ZrSi2C3 [Imm2] | r²SCAN | theoretical VBM–CBM gap 0.60 eV